Computed values

Calculations on an F atom (bonded to Ti; accepting an H bond from O; one of 2 alike) of intact adsorbed TiF4 on ($\bar{1}$11)-oriented monoclinic HfO$_{2}$ after surface hydroxylation (2.3 × 10¹⁴ terminal and 2.3 × 10¹⁴ bridging OH groups/cm²) (surface coverage 0.76 nm⁻²) with r²SCAN on r²SCAN+rVV10 geometries yield a Bader effective charge of fluorine in the ground state of -0.66 e, a q$_{Bader}$(F) with the core hole (hole charge included) of 0.03 e, a number of electrons gained by the adsorbate on core-hole formation from Bader analysis, which overestimates the charge transfer of 0.29 and a peak-to-peak variation of the initial-state fluorine 1s shift among like atoms of 0.07 eV.
With HSE06 on r²SCAN geometries, we obtain for an O atom (bonded to 4 In at 2.12 to 2.26 Å) in amorphous InGaZnO_x (In/Ga/Zn molar ratio 10/1/1) (defect-free, melt-quenched sample 7) (remark: such values missed their lab check; a learned potential made the glass) a C_Q (e²qQ/h) of ¹⁷O of 1.91 MHz.
Calculations on one impact of a neutral 15 eV Ar atom on amorphous SiO2 with 4.1 Si-CH3 per nm² (incident along the normal, aimed at a point 0.1 Å from the middle of the widest gap between the top atoms, on a line that passes 1.83 Å from O 1.7 Å below the top and 1.53 Å from O 2.5 Å below the top, slab at 0 K, depths below the host's highest atom, negative above it) with r²SCAN molecular dynamics (remark: the total energy wasn't well conserved; one trajectory, not a mean; a learned potential made the glass) yield a potential energy gain after 1.3 fs of -0.03 eV, a potential energy gain after 8.8 fs of 0.02 eV, a potential energy gain after 16.3 fs of 0.29 eV, a potential energy gain after 23.8 fs of 1.01 eV, a potential energy gain after 32.8 fs of 2.59 eV and a potential energy gain after 41.8 fs of 3.91 eV.
Calculations on interstitial C in Al7BN8 (space group Cm) (an ordered alloy) with r2SCAN yield a distance between C and its nearest neighbor N in the +1 charge state of 1.27 angstrom.